## NbOClBr monolayer, NbOI<sub>2</sub> structure type, alternately Cl- and Br-bridged, dimerized across Cl, structure relaxed starting from a polar configuration
r2SCAN meta-GGA results
remark: the same calculation in r2SCAN+rVV10 missed its lab check
polar displacement of the metal atoms along the metal–oxygen chains: 0.130 Å